{"compound": "triclinic Ge3Si5C6", "space_group": "P1", "system": "B_{C} defect (site 6 of 6), 1 out of 12", "method": "PBEsol", "density of states within about 0.4 eV of the Fermi level [states/eV per atom]": 0.046}
{"compound": "SrNiSi2 (strontium nickel silicide)", "system": "thin film exposing the (11-20) face, ~10 Å thick, indexed on the ordered crystal's axes, outermost Ni replaced by Pt", "method": "HSEsol", "work function [eV]": 3.5}
{"compound": "Cs5Hg19", "space_group": "I4/m", "system": "Au substituting for Hg (4-fold site), 1 in 19", "method": "LDA", "remark": "doubtful: it includes the strain energy of another functional's geometry", "substitution energy [eV]": 0.1}
{"compound": "tetragonal Mg-V-Rh compound Mg3VRh4", "space_group": "P4/mmm", "system": "neutral v_{V} defect, relative to the pure elements, supercell of 32 atoms", "method": "SevenNet-0 (machine-learned potential)", "formation energy [eV]": 2.3}
{"compound": "rhombohedral Sc2SbS", "space_group": "R3m", "system": "(11-20) face, thickness t = 5.6 Å", "method": "LDA", "remark": "doubtful: it includes the strain energy of another functional's geometry", "surface energy [J/m²]": 1.2}
{"compound": "orthorhombic Ba-Zn-In compound BaZnIn4", "space_group": "Cmcm", "method": "PBEsol", "lowest optical phonon at the zone centre (negative if imaginary) [cm⁻¹]": 31.72}
{"compound": "monoclinic Ti5V3C2N2", "space_group": "Cm", "system": "(010) face, thickness t = 6.8 Å", "method": "r2SCAN+rVV10", "surface energy [J/m²]": 2.7}
{"compound": "hexagonal V4ZnGeC2", "space_group": "P-6m2", "system": "(11-20) face, thickness t = 7.3 Å", "method": "MVS", "density of states within about 0.2 eV of the Fermi level [states/eV per atom]": 0.782}
{"compound": "Ir5ZnAl4", "space_group": "P4/mmm", "system": "(101) surface, 11.7 Å film", "method": "HSE06", "computed band gap [eV]": 0.0}
{"compound": "hexagonal Y4SnC2Bi", "space_group": "P-6m2", "system": "(11-20) face, thickness t = 3.6 Å", "method": "r2SCAN", "surface energy [J/m²]": 0.9}
{"compound": "Ir4Ni", "space_group": "I4/m", "system": "(100) surface, 6.0 Å film", "method": "vdW-DF-cx", "density of states within about 0.2 eV of the Fermi level [states/eV per atom]": 1.565}
{"compound": "TiAl3-type Pd3In", "space_group": "I4/mmm", "system": "Re_{Pd} defect (site 2 of 2), 1 out of 24", "method": "HSE06", "remark": "doubtful: it includes the strain energy of another functional's geometry", "substitution energy [eV]": 3.3}
{"compound": "monoclinic Ba-Zn-In compound Ba2Zn3In2", "space_group": "C2/m", "system": "Al_{Zn} defect (4-fold site), 1 out of 12", "method": "r2SCAN+SOC", "density of states within about 0.4 eV of the Fermi level [states/eV per atom]": 0.655}
{"compound": "tetragonal Mn-Fe compound Mn3Fe", "space_group": "I4/mmm", "system": "(100) face, thickness t = 5.2 Å", "method": "PBEsol", "remark": "doubtful", "surface energy [J/m²]": 3.5}
{"compound": "monoclinic Tl2CO3", "space_group": "C2/m", "system": "(001) face, thickness t = 12.8 Å", "method": "r2SCAN", "surface energy [J/m²]": 0.1}
{"compound": "tetragonal Ru-Co-Cu-Al compound RuCo2CuAl4", "space_group": "I4/mmm", "system": "(100) face, thickness t = 9.8 Å", "method": "r2SCAN", "net magnetic moment [μB per atom]": 0.2}
{"compound": "monoclinic Sr6TeS4Se", "space_group": "C2/m", "method": "LDA", "remark": "doubtful: it includes the strain energy of another functional's geometry", "formation energy [eV per atom]": -2.3}
{"compound": "rhombohedral Y8SiSe3S4", "space_group": "R-3m", "system": "Cl_{Se} defect, 1 out of 6", "method": "HSE06", "density of states within about 0.4 eV of the Fermi level [states/eV per atom]": 0.315}
{"compound": "trigonal TaWGe (tantalum tungsten germanide)", "space_group": "P31m", "system": "Ti_{Ta} defect, 1 out of 9", "method": "r2SCAN", "lattice constant a [Å]": 7.051, "lattice constant c [Å]": 3.320, "mean distance from the doped site to its 13 nearest neighbours [Å]": 2.923, "change in volume per atom [%]": -0.186}
{"compound": "rhombohedral Nb3C2 (niobium carbide)", "space_group": "R-3c", "system": "neutral V_{Nb} defect, C-rich limit, 40-atom supercell", "method": "HSE06", "remark": "doubtful: it includes the strain energy of another functional's geometry", "formation energy [eV]": 4.0}
{"compound": "monoclinic Ga3Al2N2Sb3", "space_group": "Cm", "system": "(010) face, thickness t = 3.8 Å", "method": "LDA", "ionization potential [eV]": 5.3}
{"compound": "Mg2PbMnO6", "space_group": "R3", "system": "Sb substituting for Mg (site 1 of 2), 1 in 8", "method": "PBEsol+DMFT", "largest lasting moment of a d shell in the paramagnet [μB]": 3.254, "largest instantaneous moment of a d shell [μB]": 3.442}
{"compound": "monoclinic In2F3 (indium fluoride)", "space_group": "C2/m", "system": "(010) face, thickness t = 6.5 Å", "method": "EV93", "ionization potential [eV]": 4.6}
{"compound": "cubic SrCu7O12 (strontium copper oxide)", "space_group": "Im-3", "system": "neutral V_{Cu} defect (4-fold site), supercell of 40 atoms", "method": "PBEsol+DMFT", "largest lasting moment of a d shell in the paramagnet [μB]": 0.099, "largest instantaneous moment of a d shell [μB]": 0.951}
{"compound": "tetragonal Mg-Sc-Pd compound MgSc3Pd2", "space_group": "P4/mmm", "system": "(110) face, thickness t = 7.1 Å", "method": "HSE06", "computed band gap [eV]": 0.0}
{"compound": "Ga2Se5", "space_group": "C2/m", "method": "HSE12s", "mean electron effective mass [electron masses]": 0.25}
{"compound": "monoclinic HgGeSe", "space_group": "P21/m", "system": "(010) face, thickness t = 7.9 Å", "method": "HISS+SOC", "computed smallest direct gap [eV]": 1.154}
{"compound": "cotunnite HfO2", "space_group": "Pnma", "system": "Mo_{Hf} defect, 1 out of 8", "method": "PBEsol", "substitution energy [eV]": 6.2}
{"compound": "orthorhombic CuGa2AsSe2", "space_group": "Cmc21", "system": "(010) face, thickness t = 10.3 Å", "method": "HSEsol", "computed band gap [eV]": 1.6}
{"compound": "hexagonal Mg-Y-Au compound MgYAu2", "space_group": "P63/mmc", "system": "In_{Mg} defect, 1 out of 8", "method": "PBEsol", "substitution energy [eV]": 0.2}
{"compound": "Fr6H2BrF3", "space_group": "Cm", "method": "PBEsol", "volume [Å³ per atom]": 33}
{"compound": "monoclinic Ti-Ta-W-Mo compound TiTa2W2Mo4", "space_group": "C2/m", "method": "r2SCAN+SOC", "density of states within about 0.2 eV of the Fermi level [states/eV per atom]": 0.548}